Calculated properties

formula; space group; functional; magnetic moment [μB per atom]
Ca11ZnC24; Pm, No. 6; r²SCANh; 0.0
MgHfAs2; I41/amd; r2SCAN meta-GGA; 0.0